| formula | symmetry | system | theory | remark | result |
|---|---|---|---|---|---|
| monoclinic LuTaO4 (lutetium orthotantalate) | No. 14 | neutral vacant lutetium site (Va_Lu), supercell size: 48 atoms | DD-PBE0 | - | calculated widest gap near the Fermi level 2.738 eV; calculated gap between filled and empty levels 2.710 eV; net spin moment of the cell 3 μB; largest spin moment on one atom 0.814 μB |
| monoclinic PtSSe | No. 12 | nanosheet, 3-layer-thick film | r2SCAN+D3(BJ) | - | cleavage energy 0.45 J/m² |
| tetragonal Zn3CuRh4 | No. 139 | neutral vacant zinc site (Va_Zn) (site 2 of 2), supercell size: 32 atoms, reference: pure elements | rev-vdW-DF2 | doubtful: it includes the strain energy of another functional's geometry | formation energy 2.64 eV |
| tetragonal PtRu2Sc3 | No. 123 | - | HSEsol | - | density of states within about 0.2 eV of the Fermi level 0.362 states/eV per atom |
| tetragonal Ag2MgSiS4 | No. 121 | bismuth on the silicon site (Bi_Si), sublattice concentration 1/4 | PBEsol | - | substitution energy 2.50 eV |
| TiNiGe | - | (110) film, about 8 Å thick (on the ordered crystal's own axes) | PBEsol+DMFT | - | largest lasting moment of a d shell in the paramagnet 0.210 μB; largest instantaneous moment of a d shell 1.627 μB |
| BaAuAgGe2 | I-4m2 | (100) surface, 9.1 Å film | TASK | - | work function 3.13 eV |
| monoclinic CuBaSbSe3 | No. 11 | - | r²SCAN | - | mean electron effective mass 0.29 electron masses |
| trigonal Al5InP3Sb3 | No. 156 | neutral vacant antimony site (Va_Sb) (site 1 of 3), supercell size: 48 atoms, reference: pure elements | r²SCAN | doubtful | formation energy 1.30 eV |
| cubic CrLaF6 | No. 225 | chlorine on the fluorine site (Cl_F), sublattice concentration 1/24 | HISS | - | calculated widest gap near the Fermi level 6.573 eV; calculated gap between filled and empty levels 6.573 eV; net spin moment of the cell 12 μB; largest spin moment on one atom 2.582 μB |
| monoclinic Zn3Cd3S2Te2Se2 | No. 6 | - | Stillinger-Weber (force field) | - | volume 26.0 Å³ per atom |
| Zn2SiO4 | I-42d | Nb substituting for Si, 1 in 4 | r²SCAN | - | lattice constant a 7.098 Å; lattice constant c 6.625 Å; change in volume per atom 5.375 % |
| monoclinic BiSn2SbSe5 | No. 8 | (010) surface, thickness t = 11.7 Å | rVV10 | - | calculated band gap 0.73 eV |
| tetragonal CdY2Se4 | No. 141 | phosphorus on the selenium site (P_Se), sublattice concentration 1/16 | N12 | doubtful: it includes the strain energy of another functional's geometry | substitution energy 2.45 eV |
| cubic InCo4O8 | No. 216 | nickel on the cobalt site (Ni_Co), sublattice concentration 1/8 | r²SCAN | - | density of states within about 0.4 eV of the Fermi level 0.613 states/eV per atom; spin polarisation near the Fermi level -23.07 %; net spin moment of the cell 0.959 μB; largest spin moment on one atom 0.242 μB |
| monoclinic In3NAsSb | No. 8 | (010) surface, thickness t = 4.1 Å | PBEsol | - | electron affinity 3.62 eV |
| cubic Mn2NbZr | No. 225 | (110) surface, thickness t = 8.7 Å | r²SCAN | - | density of states within about 0.2 eV of the Fermi level 0.863 states/eV per atom; spin polarisation near the Fermi level -17.25 %; largest spin moment on one atom 3.490 μB |
| tetragonal CuNiTi4 | No. 123 | - | HSE06 | - | volume 14.9 Å³ per atom |
| orthorhombic ZnCdSe2 | No. 31 | neutral vacant cadmium site (Va_Cd), supercell size: 32 atoms | PBEsol | doubtful | net spin moment of the cell 0.149 μB; largest spin moment on one atom 0.015 μB |
| MgCdI4 | P2/m | - | SevenNet-0+D3(BJ) (machine-learned potential) | - | formation energy -1.14 eV per atom |
| cubic Mn4C | No. 221 | neutral vacant manganese site (Va_Mn) (14-fold site), supercell size: 40 atoms | PBEsol | doubtful: a reported test of magnetic order or of stability may not show what is said of it | net spin moment of the cell 0.386 μB; largest spin moment on one atom 3.418 μB |
| CoPtGe4 | R-3m | (11-20) surface, 4.1 Å film | PBEsol | - | calculated band gap 0.00 eV |
| SrPdF6 | R-3 | neutral H interstitial, 32-atom cell | r²SCAN | - | largest shift of a host atom 0.647 Å |
| hexagonal Ti4C3Ge | No. 194 | hafnium on the titanium site (Hf_Ti) (6-fold site), Hf doping level: 12.5% | LDA | - | density of states within about 0.4 eV of the Fermi level 0.271 states/eV per atom |